Formula, Case, Theory, Remark, Mean energy of the lowest majority-spin Ti d level in the conduction band (above the valence band edge) [eV], Bottom of the lowest majority-spin Ti d level in the conduction band (above the valence band edge) [eV], Top of the lowest majority-spin Ti d level in the conduction band (above the valence band edge) [eV], Filling fraction of the lowest majority-spin Ti d level resonant with the conduction band [%], Share on Ti of the lowest majority-spin Ti d level in the conduction band [%]
InGaZnO4 (R3m) with Ti on 11.1% of the Zn sites (1.4×10²¹ cm⁻³), "crystal with Ga and Zn in separate layers, periodic array of neutral dopants, at the undoped r2SCAN lattice, no spin-orbit coupling", HSE06 on r2SCAN geometries, not checked against measurements, 3.30, 3.29, 3.31, 100, 84